Task: estimate the LDA result for the Pb3SeTe2 (10-10) surface (P-3m1) (d_slab = 11.6 Å) (remark: doubtful: it includes the strain energy of another functional's geometry).
Answer: surface energy 0.51 J/m²